Calculated properties

hybrid DFT (HSE06) gives γ-copper monoiodide a computed min. direct gap of 2.72 eV, a computed electronic band gap Eg with SOC included of 2.49 eV and a computed minimum vertical band gap in the presence of SOC of 2.49 eV. Experimentally, it has a band gap of 3.1 eV (γ, direct) and a band gap of 3.1 eV (zincblende).

hybrid DFT (HSE06) predicts that Ag2Te4O11 (space group P-1, No. 2) has a computed min. direct gap of 2.95 eV, a computed electronic band gap Eg with SOC included of 2.79 eV and a computed minimum vertical band gap in the presence of SOC of 2.93 eV.

hybrid DFT (HSE06) gives TlPuVCl6 (space group P-31c, No. 163) a computed min. direct gap of 2.75 eV.

hybrid DFT (HSE06) predicts that Rb2PdS2 (space group Immm, No. 71) has a computed min. direct gap of 2.84 eV and a computed electronic band gap Eg with SOC included of 2.28 eV.